DFT results

LiTaO₂ (P6₃/mmc) was studied in derived from DFT (r²SCAN), where its band gap of the r2SCAN starting point for G0W0 equals 2.13 eV.